Calculated properties

At the DFT-LDA level, Ag1 Al3 Co2(110) [P4/mmm] (thickness t = 10.0 Å) shows a DOS within ~0.2 eV of E_F of 0.539 states/eV per atom.

At the r2SCAN+D4 level, La2Cu2Ga [P4/mbm] shows a DOS within ~0.2 eV of E_F of 0.629 states/eV per atom.

According to r2SCAN meta-GGA, the (001) surface of Nb6Mo5Rh [Immm] (6.8 Å film) has a DOS within ~0.2 eV of E_F of 1.144 states/eV per atom.

According to HLE17, the (0001) surface of MnCo3 [R-3m] (15.8 Å film) has a DOS within ~0.2 eV of E_F of 0.911 states/eV per atom and a DOS spin polarization near E_F of -74.31 %.

At the r2SCAN+rVV10 level, Co1 Ir2 Sc3(010) [Cmmm] (thickness t = 20.1 Å) shows a DOS within ~0.2 eV of E_F of 0.423 states/eV per atom, a DOS spin polarization near E_F of -11.56 % and a max. atomic spin moment m_s of 1.568 Bohr magnetons.

At the HISS level, Cu2 Sn3(0001) [R-3c] (thickness t = 10.5 Å) shows a DOS within ~0.2 eV of E_F of 0.369 states/eV per atom.

At the HSEsol+SOC level, the (110) surface of MgRuGa [I4mm] (6.7 Å film) shows a DOS within ~0.2 eV of E_F of 0.388 states/eV per atom.

According to r2SCAN meta-GGA, Rh1 Ta1 [P4/mmm] has a DOS within ~0.2 eV of E_F of 0.723 states/eV per atom and a ⟨v_F⟩ of 6.412 10⁵ m/s.

According to DFT-LDA, Ag2 As1 Mn2 S6(110) [C2/m] (thickness t = 15.2 Å) (remark: not the ground state) has a DOS within ~0.2 eV of E_F of 0.387 states/eV per atom, a DOS spin polarization near E_F of 0.40 % and a max. atomic spin moment m_s of 3.548 Bohr magnetons.

At the DFT (PBEsol) level, Mo1 Si1 Zr1(001) [Pnma] (thickness t = 8.2 Å) shows a DOS within ~0.2 eV of E_F of 0.679 states/eV per atom.

According to r2SCAN meta-GGA, the (11-20) surface of VMo2C2 [R-3m] (8.9 Å film) has a DOS within ~0.2 eV of E_F of 0.621 states/eV per atom.

At the BEEF-vdW level, the (101) surface of PdFeOTe [P4/nmm] (7.0 Å film) shows a DOS within ~0.2 eV of E_F of 0.764 states/eV per atom, a DOS spin polarization near E_F of -40.93 % and a max. atomic spin moment m_s of 3.308 Bohr magnetons.

At the HSE06 hybrid DFT level, Au2 In1 Mg3(101) [P4/mmm] (thickness t = 9.4 Å) (remark: doubtful) shows a DOS within ~0.2 eV of E_F of 0.295 states/eV per atom.

At the DFT (PBEsol) level, the (11-20) surface of Sc3O [P6322] (5.6 Å film) shows a DOS within ~0.2 eV of E_F of 1.363 states/eV per atom.

According to HISS, Nb3 Ti4 [I4/mmm] has a DOS within ~0.2 eV of E_F of 1.445 states/eV per atom.

According to r2SCAN meta-GGA, the (001) surface of IrIn2O6 [P42/mnm] (14.7 Å film) has a DOS within ~0.2 eV of E_F of 0.200 states/eV per atom, a DOS spin polarization near E_F of 79.45 % and a max. atomic spin moment m_s of 1.221 Bohr magnetons.

According to vdW-DF, La8 Zn1 [I4/mmm] has a DOS within ~0.2 eV of E_F of 1.505 states/eV per atom.

According to MGGAC, a (101) slab of Ag2 Mg3 Rh1 (roughly 9 angstroms thick, using the ordered phase's crystallographic axes) (remark: doubtful) has a DOS within ~0.2 eV of E_F of 0.331 states/eV per atom.

At the optB88-vdW level, Ir8 Rh1(100) [I4/mmm] (thickness t = 16.2 Å) shows a DOS within ~0.2 eV of E_F of 1.212 states/eV per atom.

According to DFT-LDA, Ir2 Si1(100) [Pnma] (thickness t = 7.9 Å) has a DOS within ~0.2 eV of E_F of 0.769 states/eV per atom.

At the GAM level, Ni8 Sb1(110) [I4/mmm] (thickness t = 10.6 Å) shows a DOS within ~0.2 eV of E_F of 1.546 states/eV per atom, a DOS spin polarization near E_F of -66.83 % and a max. atomic spin moment m_s of 0.468 Bohr magnetons.

According to vdW-DF-cx, Mn2 O6 Zn1(10-10) [P-31m] (thickness t = 12.4 Å) has a DOS within ~0.2 eV of E_F of 0.294 states/eV per atom, a DOS spin polarization near E_F of 99.87 % and a max. atomic spin moment m_s of 2.375 Bohr magnetons.

At the HSE12s level, Cr1 Hf2 N3 [Immm] shows a DOS within ~0.2 eV of E_F of 0.198 states/eV per atom, a DOS spin polarization near E_F of 6.02 % and a max. atomic spin moment m_s of 3.119 Bohr magnetons.

At the DFT (PBEsol) level, the (110) surface of HfZrSi2 [P4/mmm] (10.6 Å film) (remark: doubtful) shows a DOS within ~0.2 eV of E_F of 0.247 states/eV per atom.

At the r2SCAN meta-GGA level, a (010) slab of Rh2 Sc7 Se2 (≈14-Å-thick layer with the outermost Rh substituted by Ru, indices in the ordered crystal's lattice basis) shows a DOS within ~0.2 eV of E_F of 0.781 states/eV per atom.

According to r2SCAN meta-GGA, Ir1 Lu1 Sn1(10-10) [P-62m] (thickness t = 6.4 Å) has a DOS within ~0.2 eV of E_F of 0.834 states/eV per atom.

At the r2SCAN+SOC level, Au1 Nb2 V1(110) [P4/mmm] (thickness t = 11.4 Å) (remark: doubtful) shows a DOS within ~0.2 eV of E_F of 0.856 states/eV per atom.

At the HISS level, Bi1 La1 Y1(100) [P4/nmm] (thickness t = 4.6 Å) shows a DOS within ~0.2 eV of E_F of 0.985 states/eV per atom.

At the DFT-LDA level, the (11-20) surface of Sc4InGeC2 [P-6m2] (8.2 Å film) (remark: doubtful) shows a DOS within ~0.2 eV of E_F of 0.455 states/eV per atom.

According to HSE06 hybrid DFT, Ca2 Cu1 Fe1 O3 Se1(100) [P4/nmm] (thickness t = 5.7 Å) has a DOS within ~0.2 eV of E_F of 0.065 states/eV per atom and a max. atomic spin moment m_s of 3.934 Bohr magnetons.

According to HSE03, a (110) slab of Ga1 Ni2 Zr1 (approx. thickness 8 Å, Al instead of the outermost Ga) has a DOS within ~0.2 eV of E_F of 0.419 states/eV per atom.

According to r2SCAN+SOC, Ga5 Rh6 Sc1(010) [Cmmm] (thickness t = 12.8 Å) has a DOS within ~0.2 eV of E_F of 0.369 states/eV per atom.